Calculated properties

Formula & Case & Method & Remark & ¹⁷O NMR quadrupolar coupling parameter C_Q [MHz] \\
\hline
InGaZnO$_4$ in the amorphous state & O atom (bonded to 1 In and 2 Ga; 1.70 Å from the defect) at interstitial H (charge +1; as a hydroxyl; nearest metals Ga at 2.5 Å, Zn at 2.5 Å, Zn at 2.7 Å, Ga at 2.8 Å and Ga at 3.0 Å) & HSE06 on r²SCAN geometries & such values missed their lab check; a learned potential made the glass; includes a lasting rearrangement of the glass & -4.95 \\